Relaxed structures from a DFT study of these cases:
- a Si vacancy with added 3 H near the interface of pseudomorphic Si0.5Ge0.5 on Si(001)
- a Si vacancy near the interface of pseudomorphic Si0.5Ge0.5 on Si(001)

They can include metastable forms and reference structures, such as a clean host or a free molecule. Learned potentials proposed many of the starting structures, and made any amorphous part.

A periodic cell (Ge60H3Si179, net moment 1 μB), relaxed in r2SCAN:
242
Lattice="12.174 0 0 0 12.174 0 0 0 33.1968" pbc="T T T"
Ge 7.903 0.592 0.709
Si 11.583 1.815 0.694
Si 3.038 3.019 0.748
Si 6.667 4.263 0.691
Ge 10.338 5.468 0.686
Ge 1.827 6.668 0.734
Si 5.458 7.961 0.706
Ge 9.11 9.159 0.72
Ge 0.62 10.307 0.719
Si 4.261 11.568 0.743
Ge 0.02 0.018 2.127
Si 3.649 1.205 2.126
Ge 7.246 2.45 2.123
Ge 10.992 3.626 2.115
Si 2.41 4.815 2.127
Ge 6.07 6.107 2.069
Ge 9.78 7.314 2.144
Si 1.223 8.494 2.14
Si 4.888 9.76 2.112
Si 8.476 10.959 2.141
Si 1.859 0.612 3.526
Si 5.442 1.79 3.529
Ge 9.123 3.04 3.533
Si 0.622 4.256 3.532
Ge 4.226 5.474 3.512
Ge 7.895 6.727 3.538
Si 11.631 7.878 3.53
Ge 3.053 9.147 3.521
Si 6.678 10.36 3.522
Ge 10.314 11.555 3.52
Si 0.021 6.064 4.898
Si 3.645 7.304 4.91
Si 7.284 8.562 4.906
Ge 10.99 9.7 4.915
Si 2.464 11.002 4.913
Si 6.079 12.171 4.91
Ge 9.722 1.21 4.999
Ge 1.222 2.426 4.951
Ge 4.861 3.618 4.951
Ge 8.495 4.871 4.972
Si 7.849 0.615 6.334
Ge 1.842 6.66 6.317
Ge 5.472 7.903 6.295
Ge 9.12 9.09 6.328
Ge 0.643 10.418 6.338
Si 4.265 11.595 6.284
Si 11.574 1.815 6.379
Si 3.036 3.055 6.369
Si 6.685 4.218 6.357
Ge 10.391 5.477 6.353
Ge 3.658 1.215 7.746
Si 7.263 2.414 7.72
Si 10.991 3.626 7.728
Si 2.464 4.85 7.748
Ge 1.206 8.525 7.737
Ge 4.854 9.777 7.703
Ge 8.551 10.987 7.727
Si 0.008 0.038 7.785
Ge 6.085 6.051 7.753
Si 9.721 7.28 7.76
Si 5.486 1.863 9.146
Ge 9.13 3.016 9.078
Si 4.25 5.442 9.146
Si 7.923 6.694 9.123
Si 10.383 11.549 9.141
Si 1.821 0.619 9.158
Ge 0.63 4.24 9.155
Ge 11.53 7.906 9.176
Ge 3.038 9.152 9.177
Ge 6.702 10.368 9.15
Ge 9.74 1.185 10.547
Si 4.838 3.641 10.531
Ge 8.519 4.871 10.513
Si 2.409 10.999 10.532
Ge 6.112 0.061 10.573
Si 1.268 2.417 10.565
Si 0.042 6.082 10.555
Ge 3.671 7.263 10.572
Ge 7.318 8.498 10.562
Si 10.922 9.754 10.551
Si 3.055 3.046 11.95
Ge 6.671 4.221 11.946
Ge 10.378 5.498 11.931
Ge 0.594 10.366 11.93
Ge 4.22 11.602 11.947
Si 7.94 0.62 12.003
Ge 11.607 1.81 11.961
Si 1.835 6.636 11.955
Si 5.497 7.883 11.962
Si 9.131 9.184 11.953
Si 3.651 1.259 13.344
Ge 1.241 8.484 13.324
Ge 4.893 9.726 13.332
Si 8.567 10.982 13.35
Si 7.337 2.425 13.368
Ge 10.969 3.666 13.391
Si 2.439 4.845 13.352
Ge 6.064 6.076 13.401
Ge 9.7 7.341 13.355
Si 12.164 12.156 13.375
Ge 1.831 0.62 14.732
Si 10.367 11.559 14.747
Ge 5.484 1.832 14.764
Si 9.111 3.08 14.753
Si 0.643 4.276 14.752
Si 4.219 5.446 14.779
Si 7.912 6.665 14.778
Ge 11.568 7.938 14.774
Ge 3.077 9.079 14.793
Ge 6.74 10.379 14.758
Ge 9.745 1.243 16.125
Si 6.095 0.007 16.179
Ge 1.226 2.468 16.182
Si 4.869 3.669 16.167
Si 8.52 4.868 16.157
Ge 0.02 6.071 16.186
Si 3.666 7.242 16.185
Ge 7.326 8.496 16.177
Si 10.984 9.774 16.153
Ge 2.457 10.96 16.195
Si 7.911 0.637 17.515
Si 6.694 4.268 17.528
Si 9.199 9.12 17.517
Si 11.562 1.833 17.565
Si 3.079 3.058 17.564
Si 10.327 5.456 17.551
Si 1.856 6.7 17.58
Si 5.47 7.888 17.559
Si 0.599 10.353 17.568
Si 4.308 11.581 17.578
Si 8.618 10.986 18.793
Si -0.001 0.007 18.924
Si 3.662 1.23 18.927
Si 7.298 2.442 18.905
Si 10.945 3.647 18.926
Si 2.443 4.868 18.933
Si 6.087 6.073 18.922
Si 9.746 7.295 18.911
Si 1.214 8.524 18.929
Si 4.79 9.699 18.859
H 7.411 10.558 19.532
Si 1.827 0.619 20.279
Si 5.462 1.893 20.288
Si 9.124 3.02 20.28
Si 0.604 4.258 20.28
Si 4.255 5.499 20.294
Si 7.928 6.641 20.275
Si 11.563 7.894 20.283
Si 3.039 9.146 20.298
Si 10.347 11.559 20.28
H 6.832 9.447 20.836
H 6.262 11.164 20.814
Si 9.723 1.199 21.643
Si 1.206 2.435 21.645
Si 8.525 4.834 21.647
Si 10.941 9.723 21.635
Si 6.003 0.128 21.722
Si 4.853 3.69 21.661
Si 12.169 6.076 21.65
Si 3.641 7.314 21.654
Si 7.309 8.369 21.725
Si 2.419 10.971 21.651
Si 7.903 0.607 23.018
Si 11.55 1.819 23.003
Si 3.028 3.046 23.012
Si 6.691 4.259 23.018
Si 10.342 5.467 23.009
Si 1.816 6.694 23.01
Si 9.126 9.116 23.015
Si 0.589 10.345 23
Si 4.214 11.586 23.047
Si 5.451 7.873 23.052
Si 3.616 1.231 24.398
Si 7.297 2.432 24.38
Si 10.946 3.643 24.373
Si 2.421 4.868 24.375
Si 6.069 6.061 24.406
Si 9.736 7.293 24.377
Si 1.204 8.521 24.366
Si 4.86 9.739 24.37
Si 8.503 10.944 24.369
Si 12.155 12.169 24.368
Si 1.795 0.613 25.744
Si 5.465 1.822 25.736
Si 9.122 3.04 25.738
Si 0.595 4.259 25.735
Si 7.907 6.688 25.74
Si 11.558 7.908 25.736
Si 3.031 9.128 25.726
Si 6.682 10.34 25.735
Si 10.33 11.559 25.729
Si 4.241 5.456 25.752
Si 9.727 1.211 27.096
Si 1.198 2.438 27.103
Si 4.858 3.637 27.108
Si 8.515 4.862 27.102
Si 12.164 6.085 27.099
Si 3.637 7.3 27.09
Si 7.294 8.515 27.095
Si 10.943 9.736 27.093
Si 2.422 10.955 27.087
Si 6.074 12.168 27.092
Si 5.465 7.901 28.447
Si 0.6 10.347 28.448
Si 4.247 11.56 28.449
Si 7.898 0.603 28.453
Si 11.552 1.824 28.46
Si 3.031 3.035 28.462
Si 6.687 4.251 28.461
Si 10.34 5.473 28.46
Si 1.817 6.695 28.457
Si 9.117 9.128 28.457
Si 3.64 1.208 29.817
Si 7.291 2.423 29.823
Si 10.949 3.647 29.822
Si 2.432 4.869 29.816
Si 6.072 6.078 29.814
Si 9.723 7.3 29.815
Si 1.209 8.527 29.812
Si 4.859 9.729 29.801
Si 8.51 10.957 29.817
Si 0.002 12.172 29.815
Si 1.827 0.598 31.188
Si 5.458 1.822 31.182
Si 9.122 3.033 31.176
Si 0.612 4.25 31.174
Si 4.253 5.475 31.187
Si 7.891 6.692 31.174
Si 11.553 7.914 31.163
Si 3.041 9.129 31.171
Si 6.676 10.344 31.166
Si 10.347 11.568 31.165
Si 9.761 1.216 32.535
Si 1.23 2.43 32.548
Si 8.479 4.852 32.521
Si 0 6.087 32.503
Si 3.662 7.314 32.537
Si 7.272 8.52 32.528
Si 10.949 9.742 32.514
Si 2.465 10.952 32.545
Si 6.051 12.159 32.53
Si 4.841 3.643 32.553

A periodic cell (Ge60H3Si179, charge +1), relaxed in r2SCAN:
242
Lattice="12.174 0 0 0 12.174 0 0 0 33.1968" pbc="T T T"
Ge 7.904 0.605 0.705
Si 11.585 1.827 0.69
Si 3.04 3.031 0.744
Si 6.668 4.275 0.687
Ge 10.34 5.48 0.684
Ge 1.829 6.68 0.731
Si 5.461 7.973 0.703
Ge 9.113 9.171 0.717
Ge 0.624 10.322 0.715
Si 4.264 11.581 0.739
Ge 0.02 0.029 2.124
Si 3.648 1.215 2.122
Ge 7.246 2.461 2.119
Ge 10.992 3.636 2.112
Si 2.41 4.825 2.123
Ge 6.07 6.117 2.066
Ge 9.781 7.324 2.141
Si 1.225 8.506 2.136
Si 4.888 9.77 2.107
Si 8.476 10.969 2.137
Si 1.86 0.618 3.522
Si 5.442 1.795 3.525
Ge 9.124 3.045 3.528
Si 0.623 4.262 3.528
Ge 4.227 5.479 3.508
Ge 7.896 6.732 3.534
Si 11.632 7.883 3.526
Ge 3.055 9.152 3.517
Si 6.679 10.366 3.518
Ge 10.315 11.559 3.515
Si 6.078 0 4.904
Ge 1.221 2.43 4.946
Ge 4.861 3.622 4.947
Si 0.021 6.068 4.894
Si 3.645 7.308 4.907
Si 7.283 8.565 4.901
Ge 10.989 9.703 4.911
Si 2.463 11.006 4.909
Ge 9.722 1.214 4.994
Ge 8.495 4.874 4.967
Si 7.849 0.614 6.327
Ge 10.393 5.475 6.347
Ge 1.843 6.658 6.313
Ge 5.473 7.901 6.291
Ge 9.12 9.087 6.323
Ge 0.642 10.415 6.333
Si 4.265 11.595 6.278
Si 11.575 1.813 6.373
Si 3.036 3.054 6.363
Si 6.687 4.217 6.353
Ge 3.658 1.213 7.74
Si 7.264 2.411 7.714
Si 10.991 3.623 7.722
Si 2.464 4.846 7.744
Ge 6.085 6.048 7.748
Ge 1.203 8.52 7.734
Ge 4.852 9.774 7.697
Ge 8.549 10.985 7.72
Si 0.006 0.033 7.779
Si 9.719 7.275 7.755
Si 1.821 0.611 9.149
Si 5.486 1.856 9.138
Ge 9.132 3.007 9.072
Ge 0.631 4.231 9.15
Si 4.251 5.433 9.142
Si 7.923 6.684 9.118
Ge 6.701 10.36 9.142
Si 10.381 11.541 9.133
Ge 11.528 7.895 9.173
Ge 3.037 9.145 9.171
Ge 9.741 1.174 10.543
Si 4.839 3.629 10.528
Ge 8.518 4.859 10.509
Si 10.918 9.745 10.542
Si 2.407 10.991 10.525
Ge 6.111 0.053 10.565
Si 1.267 2.404 10.558
Si 0.038 6.068 10.551
Ge 3.668 7.253 10.564
Ge 7.316 8.489 10.554
Si 3.056 3.026 11.942
Ge 6.673 4.205 11.944
Ge 10.376 5.476 11.933
Si 1.833 6.622 11.944
Si 9.129 9.17 11.945
Ge 0.589 10.357 11.919
Ge 4.22 11.591 11.938
Si 7.938 0.607 11.995
Ge 11.61 1.794 11.957
Si 5.495 7.87 11.953
Si 3.656 1.241 13.345
Si 2.434 4.824 13.335
Ge 9.697 7.326 13.347
Ge 1.233 8.472 13.306
Ge 4.892 9.713 13.322
Si 8.565 10.968 13.341
Si 7.337 2.406 13.369
Ge 10.963 3.638 13.397
Ge 6.064 6.062 13.393
Si 12.168 12.141 13.374
Ge 1.838 0.598 14.734
Si 0.644 4.255 14.743
Ge 6.739 10.363 14.747
Si 10.363 11.548 14.738
Ge 5.489 1.808 14.77
Si 9.105 3.046 14.766
Si 4.213 5.416 14.756
Si 7.912 6.649 14.772
Ge 11.565 7.925 14.762
Ge 3.067 9.065 14.769
Si 3.635 7.207 16.141
Si 10.978 9.763 16.137
Ge 9.734 1.202 16.151
Ge 1.23 2.451 16.177
Si 4.867 3.65 16.161
Si 8.517 4.848 16.151
Ge 0.013 6.053 16.168
Ge 7.318 8.481 16.169
Ge 2.461 10.932 16.195
Si 6.098 12.15 16.189
Si 6.696 4.241 17.521
Si 10.327 5.439 17.537
Si 5.432 7.834 17.494
Si 9.196 9.114 17.505
Si 7.898 0.582 17.56
Si 11.566 1.824 17.559
Si 3.086 3.037 17.562
Si 1.843 6.68 17.562
Si 0.588 10.346 17.552
Si 4.31 11.548 17.581
Si 0.041 0.015 18.914
Si 3.686 1.208 18.927
Si 7.307 2.422 18.908
Si 10.953 3.642 18.916
Si 2.442 4.854 18.921
Si 6.061 6.053 18.894
Si 9.76 7.291 18.884
Si 1.18 8.505 18.901
Si 4.759 9.612 18.851
Si 8.672 10.944 18.855
H 5.912 9.772 19.774
H 7.638 10.43 19.783
Si 7.906 6.691 20.212
Si 1.851 0.624 20.278
Si 5.49 1.843 20.29
Si 9.125 3.048 20.269
Si 0.606 4.259 20.274
Si 4.255 5.471 20.285
Si 11.55 7.897 20.275
Si 2.976 9.12 20.275
Si 10.404 11.6 20.277
H 6.443 11.064 21.018
Si 9.735 1.232 21.647
Si 1.218 2.442 21.64
Si 8.518 4.873 21.644
Si 0.002 6.086 21.638
Si 3.623 7.3 21.625
Si 10.977 9.749 21.62
Si 2.432 10.968 21.64
Si 4.864 3.659 21.653
Si 6.053 0.102 21.771
Si 7.377 8.291 21.807
Si 7.927 0.662 23.046
Si 11.561 1.843 23.002
Si 3.032 3.058 23.009
Si 6.688 4.285 23.003
Si 10.344 5.495 22.995
Si 1.815 6.703 23.01
Si 5.42 7.951 23.004
Si 9.151 9.191 23.002
Si 0.608 10.363 23.005
Si 4.215 11.602 23.047
Si 12.163 0.016 24.366
Si 3.619 1.248 24.396
Si 7.31 2.478 24.395
Si 10.952 3.669 24.368
Si 2.425 4.882 24.37
Si 6.087 6.103 24.37
Si 9.734 7.312 24.366
Si 1.215 8.538 24.364
Si 4.857 9.775 24.385
Si 8.51 10.99 24.388
Si 1.799 0.635 25.744
Si 5.469 1.849 25.73
Si 9.134 3.078 25.745
Si 0.599 4.284 25.731
Si 4.245 5.5 25.728
Si 7.906 6.725 25.729
Si 11.562 7.942 25.729
Si 3.031 9.146 25.734
Si 6.687 10.367 25.739
Si 10.345 11.585 25.737
Si 6.078 0.023 27.092
Si 9.733 1.239 27.098
Si 1.2 2.461 27.1
Si 4.869 3.672 27.09
Si 8.519 4.896 27.101
Si 12.162 6.107 27.091
Si 3.641 7.321 27.092
Si 7.297 8.542 27.097
Si 10.95 9.76 27.098
Si 2.425 10.978 27.088
Si 3.037 3.068 28.448
Si 5.468 7.923 28.447
Si 4.251 11.583 28.447
Si 7.903 0.627 28.451
Si 11.558 1.847 28.461
Si 6.69 4.278 28.455
Si 10.343 5.503 28.46
Si 1.816 6.718 28.453
Si 9.122 9.15 28.457
Si 0.607 10.368 28.451
Si 0.005 0.02 29.814
Si 3.646 1.236 29.807
Si 7.294 2.446 29.818
Si 10.95 3.67 29.819
Si 2.43 4.89 29.811
Si 6.074 6.099 29.813
Si 9.726 7.323 29.818
Si 1.212 8.546 29.813
Si 4.862 9.752 29.799
Si 8.514 10.979 29.816
Si 1.833 0.621 31.18
Si 5.461 1.842 31.177
Si 9.123 3.052 31.172
Si 0.614 4.268 31.171
Si 4.253 5.494 31.183
Si 7.894 6.709 31.173
Si 11.557 7.933 31.164
Si 3.046 9.146 31.17
Si 6.679 10.362 31.164
Si 10.351 11.586 31.164
Si 6.052 0.003 32.526
Si 9.761 1.233 32.532
Si 1.231 2.446 32.545
Si 4.841 3.66 32.549
Si 8.48 4.868 32.52
Si 0.002 6.103 32.502
Si 3.663 7.331 32.535
Si 7.274 8.536 32.526
Si 10.951 9.759 32.514
Si 2.469 10.971 32.539

A periodic cell (Ge60H3Si179, charge +1), relaxed in r2SCAN:
242
Lattice="12.174 0 0 0 12.174 0 0 0 33.1968" pbc="T T T"
Ge 7.909 0.59 0.706
Si 11.59 1.812 0.691
Si 3.046 3.017 0.746
Si 6.677 4.26 0.688
Ge 10.346 5.465 0.683
Ge 1.835 6.666 0.731
Si 5.467 7.958 0.703
Ge 9.117 9.156 0.716
Ge 0.626 10.303 0.715
Si 4.268 11.566 0.741
Ge 0.023 0.016 2.123
Si 3.653 1.204 2.123
Ge 7.251 2.448 2.121
Ge 10.996 3.624 2.112
Si 2.414 4.813 2.123
Ge 6.075 6.104 2.065
Ge 9.784 7.312 2.14
Si 1.228 8.493 2.136
Si 4.892 9.758 2.107
Si 8.48 10.957 2.137
Si 1.861 0.614 3.521
Si 5.443 1.792 3.526
Ge 9.126 3.042 3.529
Si 0.625 4.258 3.528
Ge 4.229 5.476 3.508
Ge 7.898 6.729 3.535
Si 11.633 7.879 3.526
Ge 3.056 9.149 3.517
Si 6.68 10.363 3.518
Ge 10.316 11.556 3.516
Si 6.078 -0.001 4.905
Ge 1.22 2.428 4.946
Ge 4.859 3.621 4.946
Si 0.021 6.066 4.893
Si 3.645 7.307 4.905
Si 7.283 8.564 4.9
Ge 10.99 9.702 4.91
Si 2.464 11.005 4.909
Ge 9.721 1.213 4.994
Ge 8.493 4.873 4.967
Si 7.846 0.622 6.328
Ge 10.389 5.483 6.347
Ge 1.841 6.666 6.312
Ge 5.471 7.91 6.29
Ge 9.118 9.096 6.322
Ge 0.641 10.425 6.332
Si 4.263 11.602 6.279
Si 11.571 1.821 6.374
Si 3.033 3.061 6.364
Si 6.681 4.226 6.353
Ge 3.653 1.223 7.741
Si 7.256 2.422 7.714
Si 10.986 3.633 7.722
Si 2.458 4.857 7.743
Ge 6.078 6.059 7.748
Ge 1.201 8.532 7.731
Ge 4.849 9.784 7.697
Ge 8.545 10.994 7.719
Si 0.003 0.045 7.779
Si 9.715 7.286 7.752
Si 5.478 1.875 9.141
Ge 9.121 3.028 9.07
Ge 0.623 4.25 9.149
Si 4.241 5.454 9.143
Si 7.916 6.704 9.115
Ge 6.695 10.378 9.143
Si 10.375 11.559 9.133
Si 1.815 0.63 9.152
Ge 11.524 7.915 9.168
Ge 3.032 9.162 9.171
Ge 9.727 1.196 10.535
Si 4.829 3.654 10.528
Ge 8.509 4.884 10.507
Si 0.031 6.093 10.547
Si 10.91 9.763 10.541
Si 2.399 11.009 10.525
Ge 6.102 0.072 10.565
Si 1.26 2.428 10.56
Ge 3.656 7.275 10.569
Ge 7.308 8.508 10.553
Ge 11.591 1.823 11.947
Si 3.046 3.063 11.946
Ge 6.662 4.238 11.943
Ge 10.367 5.514 11.926
Si 9.119 9.197 11.944
Ge 0.581 10.378 11.919
Ge 4.21 11.618 11.939
Si 7.929 0.634 11.994
Si 1.817 6.651 11.952
Si 5.487 7.896 11.954
Si 3.642 1.274 13.338
Si 2.428 4.863 13.35
Ge 1.209 8.499 13.321
Ge 4.878 9.739 13.321
Si 8.553 10.995 13.339
Si 7.327 2.441 13.361
Ge 10.958 3.679 13.379
Ge 6.054 6.095 13.399
Ge 9.684 7.358 13.351
Si 12.143 12.17 13.357
Ge 1.807 0.639 14.707
Si 9.103 3.098 14.743
Si 0.628 4.291 14.742
Ge 6.726 10.395 14.746
Si 10.351 11.572 14.736
Ge 5.477 1.848 14.759
Si 4.209 5.466 14.776
Si 7.901 6.688 14.78
Ge 11.535 7.964 14.786
Ge 3.055 9.088 14.769
Ge 9.74 1.26 16.11
Si 8.512 4.886 16.15
Ge 2.41 10.972 16.149
Si 6.081 0.018 16.172
Ge 1.216 2.482 16.169
Si 4.862 3.688 16.162
Ge 12.172 6.084 16.175
Si 3.641 7.262 16.178
Ge 7.301 8.522 16.182
Si 10.931 9.802 16.174
Si 7.909 0.655 17.5
Si 6.687 4.298 17.522
Si 10.312 5.477 17.549
Si 5.441 7.904 17.547
Si 4.249 11.597 17.514
Si 11.556 1.849 17.555
Si 3.072 3.074 17.551
Si 1.834 6.705 17.566
Si 9.141 9.159 17.563
Si 0.576 10.363 17.551
Si 4.711 9.733 18.841
Si 0.027 0.029 18.908
Si 3.652 1.232 18.897
Si 7.321 2.471 18.882
Si 10.945 3.666 18.916
Si 2.434 4.879 18.921
Si 6.074 6.102 18.919
Si 9.724 7.317 18.913
Si 1.165 8.52 18.907
Si 8.629 11.065 18.852
H 5.784 10.176 19.759
H 7.496 10.824 19.775
Si 5.492 1.843 20.227
Si 1.845 0.622 20.271
Si 9.129 3.055 20.276
Si 0.606 4.262 20.274
Si 4.259 5.475 20.278
Si 7.903 6.704 20.275
Si 11.544 7.897 20.281
Si 2.976 9.11 20.273
Si 10.403 11.59 20.279
H 6.93 9.657 21.069
Si 9.759 1.232 21.63
Si 1.216 2.436 21.634
Si 8.524 4.878 21.639
Si 0 6.08 21.644
Si 3.648 7.299 21.643
Si 10.954 9.733 21.636
Si 2.413 10.953 21.627
Si 4.871 3.656 21.655
Si 6.02 0.228 21.806
Si 7.337 8.426 21.783
Si 7.969 0.574 23.009
Si 11.575 1.824 23.009
Si 3.044 3.029 22.997
Si 6.708 4.246 23.001
Si 10.354 5.468 23.008
Si 1.828 6.684 23.004
Si 5.459 7.859 23.047
Si 0.603 10.339 23.005
Si 4.242 11.515 23.003
Si 9.177 9.098 23.053
Si 3.652 1.214 24.368
Si 7.305 2.424 24.368
Si 10.963 3.645 24.369
Si 2.437 4.857 24.368
Si 6.08 6.046 24.399
Si 9.771 7.276 24.4
Si 1.221 8.512 24.366
Si 4.878 9.71 24.384
Si 8.534 10.924 24.392
Si 12.169 12.164 24.366
Si 1.823 0.59 25.727
Si 5.485 1.799 25.725
Si 9.146 3.022 25.73
Si 0.615 4.25 25.732
Si 4.256 5.442 25.745
Si 7.922 6.674 25.734
Si 3.042 9.116 25.731
Si 6.7 10.327 25.739
Si 10.357 11.555 25.743
Si 11.589 7.895 25.75
Si 9.746 1.204 27.102
Si 1.225 2.426 27.089
Si 4.872 3.623 27.1
Si 8.523 4.847 27.093
Si 0.016 6.071 27.106
Si 3.653 7.286 27.089
Si 7.309 8.499 27.096
Si 10.963 9.724 27.099
Si 2.436 10.944 27.09
Si 6.091 12.154 27.094
Si 5.479 7.89 28.446
Si 4.261 11.551 28.449
Si 7.914 0.594 28.453
Si 11.577 1.815 28.455
Si 3.048 3.023 28.457
Si 6.701 4.236 28.456
Si 10.355 5.458 28.452
Si 1.838 6.684 28.462
Si 9.132 9.117 28.455
Si 0.615 10.34 28.453
Si 3.653 1.2 29.816
Si 7.303 2.413 29.822
Si 10.967 3.638 29.818
Si 2.448 4.858 29.816
Si 6.084 6.066 29.81
Si 9.733 7.286 29.809
Si 1.224 8.518 29.813
Si 4.871 9.72 29.799
Si 8.522 10.946 29.815
Si 0.015 12.166 29.815
Si 1.839 0.594 31.187
Si 5.469 1.815 31.182
Si 9.136 3.025 31.171
Si 0.626 4.244 31.172
Si 4.267 5.466 31.186
Si 7.903 6.683 31.17
Si 11.564 7.905 31.157
Si 3.053 9.122 31.172
Si 6.687 10.337 31.164
Si 10.358 11.562 31.162
Si 9.768 1.21 32.533
Si 1.239 2.425 32.547
Si 8.49 4.844 32.517
Si 0.009 6.082 32.501
Si 3.672 7.308 32.534
Si 7.281 8.512 32.524
Si 10.956 9.735 32.509
Si 2.474 10.947 32.543
Si 6.059 12.153 32.528
Si 4.851 3.636 32.553
